Calculated properties

| crystal | system | functional | remark | activation barrier from the separately adsorbed reactants [eV] |
|---|---|---|---|---|
| the reaction Rh(cod)(Cp)* + O* → Rh(Cp)* + cyclo[CH(O)CH2CH2CHCHCH2CH2CH]* on Rh(111) precovered with 5.1 O per nm² | 1.57 nm² cell, cod: 1,5-cyclooctadiene | RPBE//rev-vdW-DF2 | the barrier may be too high, as the path starts above the reactants' lowest state; only an estimate, as no saddle converged | 3.36 |